First-principles data

RPBE//r2SCAN+rVV10 gives the reaction SiH2Cl* → SiH2* + Cl* (decomposition of an adsorbed fragment; the group's Cl moves to a surface Si atom that is three or more bonds from its site, and its Si atom bonds to a surface Si atom that is two bonds from its site) at the two atoms of one dimer (Si-SiH2Cl and Si-Cl) on otherwise clean Si(001)-2×1 with one C atom replacing the atom at the nearest equivalent top site not bonded to the site (2.36 nm² slab cell) (remark: not checked against measurements; a state with two lone dangling bonds may have a lower, spin-polarized form) a reaction energy of -0.17 eV.
RPBE ΔSCF on r2SCAN+rVV10 geometries gives an Al atom (bonded to 4 Ta of the surface) of reacted AlCl3 (split into Al (on Ta) and 3 × Cl (on Ta)) on pristine tantalum (110) substrate (adsorbed at an areal density of 0.81/nm²) (remark: not checked against measurements; other products may be lower) a core-level Al 2p3/2 binding-energy shift (relative to Al bonded to 3 Cl in gaseous AlCl3, after adding the adsorbate-free surface's work function) of -5.94 eV.
harmonic transition-state theory on RPBE//rev-vdW-DF2 predicts that the surface reaction CH3NCCH2_ads → CH3NCCH_ads + H_ads on single-crystal Ru(10-11) has a log10 of the forward rate constant in s⁻¹ (200 °C) of 9.1, a log10 of the forward rate constant in s⁻¹ (300 °C) of 9.9, a log10 of the forward rate constant in s⁻¹ (400 °C) of 10.4, a log10 of the backward rate constant in s⁻¹ (300 °C, per site at unit coverages) of 6.4 and a log10 of the reaction probability per collision from the gas (300 °C) of 0.0.
binary-encounter-Bethe (BEB) theory on Hartree-Fock orbitals with an ωB97M-V threshold predicts that gaseous PH2(NHtBu) (name: (tert-butylamino)phosphine) (remark: not checked against measurements) has a total electron-impact ionization cross section at 70 eV of 16.9 Å², a total electron-impact ionization cross section at 100 eV of 16.3 Å², a total electron-impact ionization cross section at 200 eV of 12.8 Å², a total electron-impact ionization cross section at 500 eV of 7.43 Å² and a total electron-impact ionization cross section at 1000 eV of 4.48 Å².
transition-state theory on PBE0-D3(BJ)//ωB97M-V predicts that the gas-phase reaction Zr(nPr)4 → ZrH(nPr)3 + propene (remark: not checked against measurements; the saddle lies below the separated products) has a log10 of the high-pressure rate constant in s⁻¹ (200 °C) of 0.9, a log10 of the high-pressure rate constant in s⁻¹ (300 °C) of 2.9 and a log10 of the high-pressure rate constant in s⁻¹ (400 °C) of 4.4.
PBE0-D3(BJ) on r2SCAN+rVV10 geometries predicts that the reaction Si-O + H2O → Si-OH + H-O of one molecule with one Si-O bond in a-Si2N2O (average of 3 typical bonds) (remark: barely checked against measurements; a learned potential made the glass; probably about 0.2 eV too low, to judge by coupled cluster on molecules; at some sites the attacked bond doesn't fully break) has a transition-state energy (relative to the free gas and the empty glass) of 2.29 eV.
RPBE//r2SCAN+rVV10 predicts that the ligand transfer O* + NbF5 → O-NbF4* + F*, which hands F to a top Ti atom (originally bonded to 5 O) on bare anatase TiO2(101) (1.55 nm² cell) (remark: not checked against measurements) has an adsorption energy before reaction (negative if bound) of -0.60 eV, a reaction energy (from the separated reactants to the product) of -0.35 eV and a reaction energy (from the separated reactants to the product, at the best site found) of -0.18 eV.
r2SCAN+rVV10 predicts that polar orthorhombic (Pca21) HfO2 with Sr on 3.12% of the cation sites and compensating vacancies on 1.56% of the O sites (Hf31SrO63 SQS (one configuration), (001) film strained biaxially by +3%, collective polarization reversal, anions crossing the cation planes, Pbcm-mediated) (remark: not checked against measurements) has a switching barrier of 169.2 meV per formula unit, an energy of the reversed state relative to the start, with the dopants left in place of 0.0 meV per formula unit and a spontaneous polarization (half the charge switched along c) of 72.4 μC/cm².
HISS predicts that F interstitial in amorphous In-Ga-Zn-O (In:Ga:Zn = 4:2:3) (fluoride site at q = -1, bond lengths F–Zn 2.14 Å, F–In 2.26 and 2.30 Å, Fermi level at the CBM, relative to ½F2) (remark: a learned potential made the glass; not checked against measurements; one site in one model) has a formation energy (charge -1) of -4.04 eV.
r2SCAN+rVV10 gives monoclinic HfO2 (P21/c) (polar-phase (101) in-plane lattice, ε∥ = -1%, this phase in its lowest-energy epitaxial orientation) (remark: the monoclinic phase is strongly distorted) a monoclinic angle of 95.0 degrees, a volume per cation site of 34.99 Å³ and a mean in-plane stress (positive if tensile) of 1.0 GPa.
r2SCAN+rVV10//rev-vdW-DF2 predicts that the reaction MoH2Cp2* → MoH2(Cp)* + (Cp)* on Mo/N-terminated β-Mo2N(001) (remark: the same calculation in rev-vdW-DF2 missed its lab check; it probably has a faster way to split) has an activation barrier from the adsorbed reactant of 0.13 eV and an energy of the transition state relative to the gas-phase reactant of -4.12 eV.
r2SCAN on r2SCAN+rVV10 geometries gives an F atom (bonded to W, and to Mo of the surface; one of 3 alike) of intact adsorbed WF6 on pristine molybdenum (110) substrate (adsorbed at an areal density of 0.89/nm²) (remark: partly dissociated, with a bond stretched by over 18%; at best metastable, as a reacted form is lower) a Bader charge of F (ground state) of -0.68 e, a Bader charge of F (with the core hole, counting its charge) of -0.03 e, an adsorbate's gain of Bader electrons with the core hole (which overstates the charge transfer) of 0.64 and a range of the initial-state F 1s shifts over the like atoms (highest less lowest) of 0.27 eV.